[r2SCAN with HSE06 band edges] Bi2SiO5 (Cmc21), interstitial H, in the growth that favours it most: defect formation energy at the valence band maximum (q = +1) = -1.41 eV, defect formation energy at the valence band maximum (q = -1) = 5.19 eV